According to rev-vdW-DF2//r2SCAN+rVV10, the reaction O-W(NtBu)2(NMe2)* + H2O2 → O-W(NtBu)2(OOH)* + HNMe2 (co-reactant's ligand exchange; following O-H* + W(NtBu)2(NMe2)2 → O-W(NtBu)2(NMe2)* + HNMe2; the grafted W is bonded to one O of the surface) on α-cristobalite SiO2(101) slab with 4.9 single Si–OH groups per square nanometer of surface (lateral cell size 1.63 nm²) (remark: r2SCAN+rVV10 missed its lab check on barriers) has an intrinsic activation energy (adsorbed state to transition state) of 0.52 eV, a relative energy of the TS (separated reactants = 0) of -0.21 eV, a reverse barrier from the adsorbed products of 0.74 eV and an effective activation barrier E_eff (maximum height of any state above any preceding state, desorption included) of 0.96 eV.